DFT results

| compound | symmetry | case | theory | remark | result |
|---|---|---|---|---|---|
| trigonal Te | P3₁21, #152 | substitutional iodine impurity (I_Te) | hybrid DFT (HSE06) | further charges may be stable | (0/+1) donor level above the valence band 0.60 eV; (0/+1) donor level below the conduction band 0.00 eV |
| lithium aluminum germanide (LiAlGe) | F4̄3m, #216 | interstitial hydrogen (Hᵢ) | hybrid DFT (HSE06) | - | (-1/+1) transition level above the valence band 0.14 eV; (-1/+1) transition level below the conduction band 0.27 eV |
| stannite-type SnZnCu₂S₄ | - | aluminum-on-tin substitution (Al_Sn) | hybrid DFT (HSE06) | - | (-1/0) acceptor level above the valence band 0.07 eV; (-1/0) acceptor level below the conduction band 1.08 eV |
| wurtzite BP | - | boron-on-phosphorus antisite (B_P) | hybrid DFT (HSE06) | further charges may be stable | (-2/-1) double acceptor level above the valence band 0.88 eV; (-2/-1) double acceptor level below the conduction band 0.83 eV |
| In₂TeO₆ | P321, #150 | chromium-on-indium substitution (Cr_In), Wyck. 3f, x/a = 0.71, y/b = 0, z/c = 0.5 | DD-RSH-CAM | further charges may be stable | (+1/+2) double donor level above the valence band 0.58 eV |
| rhombohedral perovskite AlLaO₃ | - | nitrogen-silicon pair (N_O–Si_Al) | hybrid DFT (HSE06) | N_O–Si_Al(+5) may not be converged | (+4/+5) transition level above the valence band 0.21 eV; (+4/+5) transition level below the conduction band 5.25 eV |
| calcium copper antimonide (CaCuSb) | P6₃/mmc, #194 | vanadium-on-copper substitution | hybrid DFT (HSE06) | - | (-1/0) acceptor level above the valence band 0.16 eV; (-1/0) acceptor level below the conduction band 0.14 eV |
| Sr2Sn | Pnma | Sn vacancy | hybrid DFT (HSE06) | further charges may be stable | (+1/+2) double donor level above the valence band 0.37 eV; (+1/+2) double donor level below the conduction band 0.22 eV |
| NdBa₂SbO₆ | R3̄, #148 | tungsten-on-antimony substitution (W_Sb) | r2SCAN with HSE06 band edges | further charges may be stable; 4f levels left out | (0/+1) donor level above the valence band 4.21 eV; (0/+1) donor level below the conduction band 1.51 eV |
| rutile HfO2 | P42/mnm | Nb on Hf's site | r2SCAN with HSE06 band edges | - | (0/+1) donor level above the valence band 3.79 eV; (0/+1) donor level below the conduction band 1.84 eV; (-1/0) acceptor level below the conduction band 1.15 eV; (-2/-1) double acceptor level below the conduction band 0.58 eV |
| RbCs₂Ge₂Br₇ | C2/m, #12 | arsenic-on-germanium substitution (As_Ge) | hybrid DFT (HSE06) | further charges may be stable | (-1/+1) transition level above the valence band 0.96 eV; (-1/+1) transition level below the conduction band 0.81 eV |
| lead zirconium titanium oxide (Pb₃ZrTi₂O₉) | Pmm2, #25 | missing titanium atom (v_Ti) | hybrid DFT (HSE06) | - | (-4/0) transition level above the valence band 0.70 eV; (-4/0) transition level below the conduction band 2.69 eV |
| chalcopyrite GaAgS₂ | - | native gallium interstitial (Gaᵢ) | hybrid DFT (HSE06) | - | (+1/+3) transition level above the valence band 0.92 eV; (+1/+3) transition level below the conduction band 1.36 eV |
| Tb₃WO₉B | P6₃, #173 | missing tungsten atom (v_W) | hybrid DFT (HSE06) | further charges may be stable; 4f levels left out | (0/+3) transition level above the valence band 1.85 eV; (0/+3) transition level below the conduction band 3.01 eV; (-2/0) transition level above the valence band 1.90 eV; (-2/0) transition level below the conduction band 2.96 eV |
| monoclinic ZrO2 | P21/c | interstitial K | r2SCAN with HSE06 band edges | further charges may be stable | (0/+1) donor level above the valence band 4.50 eV; (0/+1) donor level below the conduction band 0.70 eV |
| calcium magnesium tungsten oxide (Ca₂MgWO₆) | P2₁/c, #14 | tungsten-on-magnesium antisite (W_Mg) | r2SCAN with HSE06 band edges | - | (-2/-1) double acceptor level above the valence band 4.74 eV; (-2/-1) double acceptor level below the conduction band 0.11 eV |
| zinc tungsten nitride (ZnWN₂) | P6₃/mmc, #194 | nitrogen-on-tungsten antisite (N_W) | hybrid DFT (HSE06) | - | (-1/0) acceptor level above the valence band 0.05 eV; (-1/0) acceptor level below the conduction band 0.91 eV; (-2/-1) double acceptor level above the valence band 0.06 eV; (-2/-1) double acceptor level below the conduction band 0.90 eV; (-3/-2) triple acceptor level above the valence band 0.46 eV; (-3/-2) triple acceptor level below the conduction band 0.50 eV |
| strontium tin vanadium oxide (SrSnV₂O₈) | C2/c, #15 | silicon-on-vanadium substitution (Si_V) | hybrid DFT (HSE06) | further charges may be stable | (0/+1) donor level above the valence band 0.61 eV; (0/+1) donor level below the conduction band 4.24 eV |
| hafnium titanium oxide (Hf₃TiO₈) | I4̄2m, #121 | titanium-on-hafnium antisite (Ti_Hf), Wyck. 4d, x/a = 0, y/b = 0.5, z/c = 0.25 | r2SCAN with HSE06 band edges | further charges may be stable | (+2/+3) triple donor level above the valence band 0.78 eV; (+2/+3) triple donor level below the conduction band 4.38 eV; (0/+2) transition level above the valence band 0.84 eV; (0/+2) transition level below the conduction band 4.32 eV; (-1/0) acceptor level above the valence band 4.23 eV; (-1/0) acceptor level below the conduction band 0.93 eV |
| As₂TeSe₂ | C2/m, #12 | missing tellurium atom (v_Te) | hybrid DFT (HSE06) | further charges may be stable; From another starting structure this defect rearranged the whole cell, so a lower form exists, its energies are upper limits, and its levels may be wrong. But that is only a suspicion, since that run was in the first supercell, whose crystal had moved, and may have been on another site | (0/+2) transition level above the valence band 0.50 eV; (0/+2) transition level below the conduction band 0.50 eV |
| scandium gallium nitride ScGa7N8 | Cm, no. 8 | substitutional Eu on the Sc site | r2SCAN with HSE06 band edges | - | (0/+1) donor level above the valence band 0.41 eV; (-1/0) acceptor level below the conduction band 0.37 eV |
| tetragonal ZrSrO₃ | - | niobium-on-zirconium substitution (Nb_Zr) | r2SCAN with HSE06 band edges | The perfect crystal gains by a distortion that a defect or a carrier set off in another calculation, so it is probably unstable at 0 K, and these numbers are for the undistorted form | (0/+1) donor level above the valence band 4.48 eV; (0/+1) donor level below the conduction band 0.74 eV; (-1/0) acceptor level above the valence band 4.77 eV; (-1/0) acceptor level below the conduction band 0.46 eV; (-2/-1) double acceptor level above the valence band 5.20 eV; (-2/-1) double acceptor level below the conduction band 0.03 eV |
| TiSi₂O₆ | C2/c, #15 | manganese-on-titanium substitution (Mn_Ti) | r2SCAN with HSE06 band edges | further charges may be stable | (-1/0) acceptor level above the valence band 3.29 eV; (-1/0) acceptor level below the conduction band 1.92 eV |
| alpha-quartz SiO2 | P3221 | N on O's site next to a vacancy of O | DFT (r2SCAN) | N_O–v_O(+2) is lower with its parts further apart; a lower state of N_O–v_O(+2) may be missing; N_O–v_O(+2) may not be converged; N_O–v_O(+1) is lower with its parts further apart | (+1/+2) double donor level above the valence band 0.44 eV |
| CrVO4-type VInO₄ | - | missing oxygen atom (Va_O), 8f (0, 0.25, 0.05) | r2SCAN with HSE06 band edges | - | (+1/+2) double donor level above the valence band 2.59 eV; (+1/+2) double donor level below the conduction band 2.12 eV |
| arsenopyrite-type RuSbS | - | bromine-on-sulfur substitution (Br_S) | DD-RSH-CAM | - | (0/+1) donor level above the valence band 0.59 eV; (0/+1) donor level below the conduction band 0.72 eV; (-1/0) acceptor level above the valence band 0.87 eV; (-1/0) acceptor level below the conduction band 0.44 eV |
| wolframite-type GaTaO4 | P2/c | W on Ta's site | r2SCAN with HSE06 band edges | - | (0/+1) donor level above the valence band 3.97 eV; (0/+1) donor level below the conduction band 1.17 eV; (-1/0) acceptor level above the valence band 4.43 eV; (-1/0) acceptor level below the conduction band 0.72 eV; (-2/-1) double acceptor level above the valence band 4.65 eV; (-2/-1) double acceptor level below the conduction band 0.49 eV |
| indium aluminum antimonide (In₃AlSb₄) | I4̄2m, #121 | interstitial hydrogen (Hᵢ) | DD-RSH-CAM | - | (-1/+1) transition level above the valence band 0.48 eV; (-1/+1) transition level below the conduction band 0.43 eV |
| Ga₂BaSi₂O₈ | C2/c, #15 | interstitial hydrogen (Hᵢ) | r2SCAN with HSE06 band edges | - | (0/+1) donor level above the valence band 4.36 eV; (0/+1) donor level below the conduction band 1.63 eV; (-1/0) acceptor level above the valence band 4.39 eV; (-1/0) acceptor level below the conduction band 1.60 eV |
| alpha-quartz GeO₂ | - | fluorine-phosphorus pair (F_O–P_Ge) | PBE0 | F_O–P_Ge(0) has rearranged away from the named sites | (0/+2) transition level above the valence band 4.12 eV |
| BiVO4 | Pbcn | V on Bi's site | r2SCAN with HSE06 band edges | further charges may be stable | (+1/+2) double donor level above the valence band 1.68 eV; (+1/+2) double donor level below the conduction band 2.05 eV; (0/+1) donor level above the valence band 2.39 eV; (0/+1) donor level below the conduction band 1.35 eV; (-1/0) acceptor level above the valence band 2.87 eV; (-1/0) acceptor level below the conduction band 0.87 eV |
| In₂CuPS₂ | I4̄m2, #119 | nickel-on-copper substitution (Ni_Cu) | hybrid DFT (HSE06) | - | (0/+1) donor level above the valence band 0.62 eV; (0/+1) donor level below the conduction band 0.36 eV |